- Na5P3O10 (C2/c): r2SCAN+rVV10 bulk elastic modulus 47 GPa
- LiZnGe (P$\bar{6}$m2): r2SCAN+rVV10 bulk elastic modulus 61 GPa
- Hf$_{15}$CdGe$_{16}$ (Cm): DFT (r2SCAN) bulk elastic modulus 130 GPa
- Ta$_{5}$Mo$_{3}$ (Im$\bar{3}$m): DFT (r2SCAN) bulk elastic modulus 228 GPa
- half-Heusler TiNiSb: DFT (r2SCAN) bulk elastic modulus 132 GPa
- YPd2Ga (Pnma): DFT (r2SCAN) bulk elastic modulus 119 GPa
- GdIrCu (Imma): DFT (r2SCAN) bulk elastic modulus 149 GPa
- CuAlSnS$_{4}$ (Imma): r2SCAN+rVV10 bulk elastic modulus 91 GPa
- calcite-type titanium(III) borate (R$\bar{3}$c): DFT (r2SCAN) bulk elastic modulus 192 GPa
- orthorhombic iridium monosilicide: DFT-PBEsol bulk elastic modulus 233 GPa
- PtGe$_{64}$ (R$\bar{3}$m): DFT-PBEsol bulk elastic modulus 66 GPa
- Hf6NiGa2 (P-62m): r2SCAN+rVV10 bulk elastic modulus 131 GPa
- Ta$_{5}$As$_{4}$ (I4/m): r2SCAN+rVV10 bulk elastic modulus 141 GPa
- Cs$_{2}$CaH$_{4}$ (I4/mmm): r2SCAN+rVV10 bulk elastic modulus 18 GPa
- SrPd2Zn3 (Cmcm): DFT (r2SCAN) bulk elastic modulus 78 GPa
- Ta$_{8}$W (I4/mmm): DFT-PBEsol bulk elastic modulus 219 GPa
- HfBi$_{4}$ (P4/mcc): r2SCAN+rVV10 bulk elastic modulus 33 GPa
- InCrO$_{4}$ (Cmmm): r2SCAN+U bulk elastic modulus 202 GPa
- PrNi$_{2}$GeP (P4/nmm): DFT (r2SCAN) bulk elastic modulus 128 GPa
- V$_{12}$O$_{29}$ (C2/m): DFT (r2SCAN) bulk elastic modulus 80 GPa
- PmCd2Sn (P4/mmm): DFT (r2SCAN) bulk elastic modulus 62 GPa
- Mg$_{2}$Ag$_{5}$Zn$_{5}$ (C2/m): r2SCAN+rVV10 bulk elastic modulus 95 GPa
- Pb$_{16}$CuZr$_{12}$Ti$_{3}$O$_{48}$ (P1): DFT (r2SCAN) bulk elastic modulus 95 GPa
- Y$_{2}$Pd$_{4}$P$_{3}$ (I$\bar{4}$m2): DFT (r2SCAN) bulk elastic modulus 137 GPa